Computed values

r2SCAN+rVV10 predicts that (0001)-oriented wurtzite Al0.67Sc0.33N between shorted (111)-oriented aluminum electrodes (8 cation planes thick, ordered alloy with zigzag chains of the rarer cation, fcc Al strained to fit the film, abrupt single-domain model) (remark: not checked against measurements) has a mean out-of-plane polar shift between the cation and anion sublattices in the bulk of 0.50 Å.